DFT results

compound	space group	system	functional	remark	result
ε-FeSi	P213	at 4 GPa	r2SCAN	-	volume 10.5 Å3/atom
K2HgSiTe4	I-42m	+1.5% uniaxial strain along [001], other dimensions held	MVS	-	electron effective mass m* 0.39 m0
Ta6MoW4Cu	Imm2	-	EAM (force field)	-	bulk modulus 208 GPa
trigonal PbCdSnTe₃	P3m1	(0001)-plane biaxial strain: +1.2%	PET-OMat-S (machine-learned potential)	-	volume 32.7 Å3/atom
Ag6CdGe	P4/mmm	-	PET-OMat-S (machine-learned potential)	-	frequency of the lowest Γ-point optical mode (negative values denote imaginary frequencies) 60.82 cm-1
monoclinic ordered In₀.₈Al₀.₂N	Cm	-1.5% (001) biaxial strain, out-of-plane dimension fixed	r2SCAN	-	calculated Eg (direct) 0.540 eV
Pd3Pb4	R-3m	-	optB88-vdW	doubtful: it includes the strain energy of another functional's geometry	formation enthalpy -0.13 eV/atom
orthorhombic ScNbO₄	Cmmm	-	PBEsol	-	speed of sound (shear waves, polycrystal) 4.409 km/s; ΘD (elastic) 644.4 K